DFT results

Formula, Symmetry, Method, Maximum distance from Si to its first-shell neighbors [Å]
orthorhombic TiNiSi, No. 62, r2SCAN meta-GGA, 2.625